r2SCAN+rVV10 predicts that the (11-23) face of Cl1 F1 O3 (space group R3m, no. 160) has a surface energy of 0.07 J/m².

DFT (r2SCAN) gives the (112) face of Mg2 Si2 Y1 (space group P4/mmm, no. 123) a surface energy of 1.06 J/m².